| compound | symmetry | functional | remark | formation energy [eV/atom] |
|---|---|---|---|---|
| WTiCSi | R3m | revTPSS | doubtful: it includes the strain energy of another functional's geometry | -0.42 |